Calculated properties

r²SCAN, on the structure from r²SCANh run on Al5 As2 Ga4 In1 Sb8 [P2] finished: ε_∞ (r2SCAN) = 11.94
r²SCAN, on the structure from HSEsol run on Au3 In3 Pt2 Sn2 Zr5 [Imm2] finished: ε_∞ (r2SCAN) = 17.92
r²SCAN, on the structure from r²SCANh run on Mo3 Se2 Te2 Zn1 [P1] finished: ε_∞ (r2SCAN) = 15.23